First-principles data

W4Se7Te (space group #8), +2.4% biaxial strain in the (100) plane, other dimensions held; LDA; calculated minimum direct band gap 1.085 eV
Ba2ZrSnO6 (space group P4/mmm); SevenNet-0 (machine-learned potential) (remark: without LO-TO splitting); maximum zone-center phonon frequency (no LO-TO splitting) 669 cm-1
K2TeO3 (space group #147); BLYP; calculated band gap E_g 3.54 eV
PbAl2ZrO6 (space group #121); LAK; directionally averaged hole effective mass (harmonic mean) 0.795 m₀
AgCuS (space group P4/nmm), at 4 GPa; GGA-PBEsol; a-axis length 3.858 angstrom; c-axis length 5.980 angstrom; theoretical density 7.593 g/cm³; mean nearest-neighbour distance 2.448 angstrom; d_min(Ag–first shell) 2.526 angstrom; relative volume change -3.540 % [experiment: AgCuS (stromeyerite, Cmcm) at ambient pressure: density = 6.194 g/cm³ (X-ray density)]
NbSiC2 (space group #156), +2% biaxial strain in the (0001) plane; PET-OMAD-S (machine-learned potential); V/N 12.5 Å3/atom
Cd3SeTe2 (space group #156); TPSS; directionally averaged hole effective mass (harmonic mean) 0.162 m₀
Ba2PbWO6 (space group I4/m); HSE06@PBE; calculated band gap E_g 3.17 eV